Q: What does r²SCAN + T-matrix and Boltzmann transport give for a hydrogen atom occupying an oxygen lattice site in monoclinic zirconium(IV) oxide (P21/c) (threefold O site, charge -1, no free-carrier scattering, 1e20 defects/cm³) (remark: this method missed its lab check on dopants that give free carriers; the defect's scattering is probably a little low; the change in the bonds probably reaches beyond the atoms calculated; the host's anharmonic force constants fit less well than usual; sensitive to a small gap between the defect's levels)?
A: The average inverse relaxation time for phonon-defect scattering at 1.5 THz (force-constant change ΔK only) is 2.8 ns⁻¹, the average inverse relaxation time for phonon-defect scattering at 2 THz (force-constant change ΔK only) is 11 ns⁻¹, the average inverse relaxation time for phonon-defect scattering at 3 THz (force-constant change ΔK only) is 81 ns⁻¹, the average inverse relaxation time for phonon-defect scattering at 4 THz (force-constant change ΔK only) is 99 ns⁻¹, the average inverse relaxation time for phonon-defect scattering at 6 THz (force-constant change ΔK only) is 110 ns⁻¹ and the average inverse relaxation time for phonon-defect scattering at 8 THz (force-constant change ΔK only) is 120 ns⁻¹.

Task: estimate the PBEsol (partly with r²SCAN force constants) + T-matrix and Boltzmann transport result for a silver atom occupying a zinc lattice site in zincite (zinc monoxide) (charge -1, no free-carrier scattering, 1e20 defects/cm³) (remark: the same calculation in r2SCAN missed its lab check on dopants that give free carriers; the defect's scattering is probably a little low; the longest shear waves are probably too slow; rough, as an atom is too loosely held to be harmonic).
Answer: average inverse relaxation time for phonon-defect scattering at 0.5 THz (force-constant change ΔK only) 0.20 ns⁻¹ and average inverse relaxation time for phonon-defect scattering at 1 THz (force-constant change ΔK only) 33 ns⁻¹

Q: What does HSE06 (partly with r²SCAN force constants) + T-matrix and Boltzmann transport give for a nickel interstitial defect in 4H-carborundum (P63mc) (4H polytype, charge +1, 1 unpaired electron, no free-carrier scattering, 1e20 defects/cm³) (remark: the same calculation in r2SCAN missed its lab check on dopants that give free carriers; the defect's scattering is probably a little low; leaves out scattering by the defect's spin or reorientation; rough, as its electronic state depends on the k-points)?
A: The average inverse relaxation time for phonon-defect scattering at 2 THz (force-constant change ΔK only) is 0.13 ns⁻¹, the average inverse relaxation time for phonon-defect scattering at 3 THz (force-constant change ΔK only) is 0.73 ns⁻¹, the average inverse relaxation time for phonon-defect scattering at 4 THz (force-constant change ΔK only) is 2.9 ns⁻¹, the average inverse relaxation time for phonon-defect scattering at 6 THz (force-constant change ΔK only) is 56 ns⁻¹, the average inverse relaxation time for phonon-defect scattering at 8 THz (force-constant change ΔK only) is 88 ns⁻¹ and the average inverse relaxation time for phonon-defect scattering at 12 THz (force-constant change ΔK only) is 98 ns⁻¹.

Q: What does HSE06 (partly with r²SCAN force constants) + T-matrix and Boltzmann transport give for a tin atom occupying an arsenic lattice site in zinc-blende gallium monoarsenide (charge +1, 2 unpaired electrons, no free-carrier scattering, 1e20 defects/cm³) (remark: the same calculation in r2SCAN missed its lab check on dopants that give free carriers; the defect's scattering is probably a little low; leaves out scattering by the defect's spin or reorientation; rough, as its electronic state depends on the k-points)?
A: The average inverse relaxation time for phonon-defect scattering at 0.5 THz (force-constant change ΔK only) is 0.044 ns⁻¹, the average inverse relaxation time for phonon-defect scattering at 1 THz (force-constant change ΔK only) is 1.0 ns⁻¹, the average inverse relaxation time for phonon-defect scattering at 1.5 THz (force-constant change ΔK only) is 11 ns⁻¹, the average inverse relaxation time for phonon-defect scattering at 2 THz (force-constant change ΔK only) is 69 ns⁻¹, the average inverse relaxation time for phonon-defect scattering at 3 THz (force-constant change ΔK only) is 55 ns⁻¹ and the average inverse relaxation time for phonon-defect scattering at 4 THz (force-constant change ΔK only) is 17 ns⁻¹.

Task: estimate the r²SCAN + T-matrix and Boltzmann transport result for a tantalum atom occupying an aluminum lattice site in B3 aluminium arsenide (charge +2, no free-carrier scattering, 1e20 defects/cm³) (remark: this method missed its lab check on dopants that give free carriers; the defect's scattering is probably a little low).
Answer: average inverse relaxation time for phonon-defect scattering at 0.5 THz (force-constant change ΔK only) 0.029 ns⁻¹, average inverse relaxation time for phonon-defect scattering at 1 THz (force-constant change ΔK only) 0.51 ns⁻¹, average inverse relaxation time for phonon-defect scattering at 1.5 THz (force-constant change ΔK only) 3.1 ns⁻¹, average inverse relaxation time for phonon-defect scattering at 2 THz (force-constant change ΔK only) 13 ns⁻¹, average inverse relaxation time for phonon-defect scattering at 3 THz (force-constant change ΔK only) 47 ns⁻¹ and average inverse relaxation time for phonon-defect scattering at 4 THz (force-constant change ΔK only) 59 ns⁻¹

Q: What does PBEsol (partly with r²SCAN force constants) + T-matrix and Boltzmann transport give for a tungsten atom occupying a gallium lattice site in beta-gallium sesquioxide (C2/m) (octahedral Ga site, charge +2, 1 unpaired electron, no free-carrier scattering, 1e20 defects/cm³) (remark: the same calculation in r2SCAN missed its lab check on dopants that give free carriers; the defect's scattering is probably a little low; leaves out scattering by the defect's spin or reorientation; the longest shear waves are probably too slow)?
A: The average inverse relaxation time for phonon-defect scattering at 1 THz (force-constant change ΔK only) is 0.32 ns⁻¹.